{"compound": "reaction SiH3CH3* → SiH2CH3* + H* on Si-terminated IrSi(011) (axes b < a < c) precovered with 2.5 CH2CHCH2 per nm²", "system": "1.57 nm² of surface per periodic cell", "method": "rev-vdW-DF2", "TS Si···H distance (bond cleavage) [angstrom]": 1.63, "magnitude of the imaginary frequency at the transition state in the rigid-slab approximation [cm⁻¹]": 133, "Bader charge on the adsorbate in the transition state (net) [e]": 0.05, "change in forward activation energy on including zero-point energy [eV]": -0.03}